First-principles data

compound & functional & remark & result \\
\hline
AlB2-type YSi$_{2}$(10$\bar{1}$1)/D03 LaMg$_{3}$(100) & r2SCAN+rVV10 & - & work of separation 1.81 J/m²; shortest distance across the interface 2.66 angstrom; ΔΦ (film relative to the substrate) 0.92 eV \\
trigonal Mg(OH)$_{2}$(0001)/fcc Rh(111) & r2SCAN+rVV10 & an idealized interface; this method failed its lab check & inverse interfacial capacitance density including ionic relaxation -0.3 m²/F; ΔEOT (relaxed ions) -0.1 angstrom \\
Ba$_{0.5}$Pb$_{0.5}$TiO$_{3}$/BaTiO$_{3}$ heterostructure, pseudomorphic on BaTiO$_{3}$(001) & a dielectric-dependent hybrid + spin-orbit coupling & this method failed a lab check: barrier for electrons & conduction-band offset (second layer minus the first layer) -0.017 eV \\
tetragonal SrHCl(001) grown on zinc-blende AlSb(100) & r2SCAN+rVV10 with HSE06 band edges & - & valence-band offset (film minus the substrate) -2.25 eV; conduction-band offset (film minus the substrate) 1.24 eV \\
bcc V(111)/hexagonal TaSi$_{2}$(0001) & r2SCAN+rVV10 & - & work of separation 4.88 J/m²; shortest distance across the interface 2.36 angstrom; ΔΦ (film relative to the substrate) -0.65 eV \\
tetragonal CdSnAs$_{2}$(101) grown on chalcopyrite AgAlTe$_{2}$(101), fit 2 & r2SCAN+rVV10 with HSE06 band edges & this method missed its lab check & valence-band offset (film minus the substrate) 0.63 eV; conduction-band offset (film minus the substrate) -1.14 eV \\
I4/m Hf5Te4(110) on P63mc ZnO(11-20) & r2SCAN+rVV10 with HSE06 band edges & this method failed a lab check: a barrier's change between two metals on one substrate & E$_{c}$ − E$_{F}$ at the interface -0.10 eV; E$_{F}$ − E$_{v}$ at the interface 2.62 eV \\
AlSb/ZnTe heterostructure, pseudomorphic on Hg$_{0.25}$Cd$_{0.75}$Se(110) & HSE06 + spin-orbit coupling & - & valence-band offset (first layer minus the second layer) 0.427 eV; theoretical band gap E$_{g}$ of the first layer 1.473 eV; theoretical band gap E$_{g}$ of the second layer 1.917 eV \\
LaScO3/SrSnO3 on SrSnO3(001) & a dielectric-dependent hybrid + spin-orbit coupling & this method failed a lab check: barrier for electrons & conduction-band offset (second layer minus the first layer) -2.541 eV \\
NiGa on AlN(0001) & DFT (r2SCAN) & - & areal energy density of the interface 1.70 J/m² \\
cubic LaS(100)/orthorhombic Sr$_{2}$SnS$_{4}$(100) & r2SCAN+rVV10 & this method failed a lab check: work of separation & work of separation 1.25 J/m² \\
amorphous Zr0.7Sc0.3O1.13N0.48 on GaN & dielectric-dependent PBE0 & a learned potential made the glass & theoretical band gap of the dielectric 3.915 eV \\
cubic LuS(100)/orthorhombic GeAsSe(001) & r2SCAN+rVV10 & - & shortest distance across the interface 2.87 angstrom; dipole potential step across the interface -1.68 eV \\
NiSi2 on Ge(001) & DFT (r2SCAN) & - & areal energy density of the interface 0.89 J/m² \\
Pm-3m TmMg(110) on C2221 BaNb2O6(010) & r2SCAN+rVV10 & this method failed a lab check: work of separation & work of separation 2.33 J/m² \\
interface between Sr(111) and LaInO$_{3}$(010) (orthorhombic perovskite structure) & r2SCAN+rVV10 & the interface didn't stay intact & interfacial distance -1.43 angstrom \\
P42/mnm RuO2(100) on R-3m Bi2Te3(0001) & r2SCAN+rVV10 & this method failed a lab check: work of separation & work of separation 0.28 J/m² \\
amorphous Ga0.8Nb0.2O1.7 on GaN & dielectric-dependent PBE0 & a learned potential made the glass & theoretical band gap of the dielectric 5.407 eV \\
Ta(110) on BaO-ended BaTiO3(001) (cubic perovskite structure) & r2SCAN+rVV10 & the interface didn't stay intact; this method failed a lab check: a work of adhesion's change between two substrates & work of separation 1.29 J/m²; effective work of adhesion min(W$_{sep}$, 2γ_metal) 1.29 J/m²; contact angle θ 123 ° \\
tetragonal ScVO$_{4}$(101)/cubic PtP$_{2}$(110) & r2SCAN+rVV10 & - & work of separation 0.58 J/m²; shortest distance across the interface 1.61 angstrom; dipole potential step across the interface -0.97 eV \\
orthorhombic TiSi(210)/cubic BAs(110) & r2SCAN+rVV10 & this method failed a lab check: work of separation & work of separation 1.82 J/m² \\
cubic LaSe(100)/HfO$_{2}$(001) [Pbca] & r2SCAN+rVV10 & this method failed a lab check: work of separation & work of separation 1.40 J/m² \\
hexagonal LaZn$_{5}$(10$\bar{1}$0)/tetragonal Cu$_{2}$CdSnS$_{4}$(001) & r2SCAN+rVV10 & - & shortest distance across the interface 2.39 angstrom; dipole potential step across the interface -1.73 eV \\
InGaSb (6.25% In)/AlAsSb (81.25% Sb) heterostructure, pseudomorphic on GaSb(001) & HSE06 + spin-orbit coupling & - & conduction-band offset (second layer minus the first layer) 0.386 eV; valence-band offset (first layer minus the second layer) 0.555 eV; theoretical band gap E$_{g}$ of the first layer 0.499 eV; theoretical band gap E$_{g}$ of the second layer 1.441 eV \\
C$_{49}$-TiSi$_{2}$ on a Si(001) substrate & DFT (r2SCAN) & - & areal energy density of the interface 1.61 J/m² \\
Pd$_{5}$B$_{2}$ on a N-terminated diamond(111) substrate & r2SCAN with HSE06 band edges & this method failed its lab check & E$_{c}$ − E$_{F}$ at the interface 0.66 eV; E$_{F}$ − E$_{v}$ at the interface 4.64 eV \\
C2/m CuAl(001) on Pca21 CoAsS(010) & r2SCAN+rVV10 with HSE06 band edges & this method failed a lab check: a barrier's change between two metals on one substrate & E$_{c}$ − E$_{F}$ at the interface 0.99 eV; E$_{F}$ − E$_{v}$ at the interface 0.79 eV \\
interface between Zn(0001) and YOF(0001) (rhombohedral oxyfluoride structure) & r2SCAN+rVV10 & this method failed a lab check: a work of adhesion's change between two substrates & work of separation 0.39 J/m²; effective work of adhesion min(W$_{sep}$, 2γ_metal) 0.39 J/m²; contact angle θ 109 ° \\
I-42m Cu2CdGeSe4(001) on I4/mmm SnF4(001) & r2SCAN+rVV10 & - & work of separation 0.39 J/m²; shortest distance across the interface 2.39 angstrom; dipole potential step across the interface -2.15 eV \\
amorphous Y0.9Er0.1O1.5 on 4H-SiC & r2SCAN with hybrid band edges & a learned potential made the glass; this method failed a lab check: barrier for electrons; 4f levels left out & conduction band discontinuity (barrier for electrons) -0.23 eV \\
I-42m Ag2ZnSnS4(110) on R-3m Ba3Nb2O8(01-12) & r2SCAN+rVV10 with HSE06 band edges & - & valence-band offset (film minus the substrate) 1.11 eV; conduction-band offset (film minus the substrate) -3.76 eV \\
cubic GaN(100)/orthorhombic Ba$_{2}$PdF$_{6}$(100) & r2SCAN+rVV10 & - & work of separation 2.65 J/m²; shortest distance across the interface 1.99 angstrom; dipole potential step across the interface 1.00 eV \\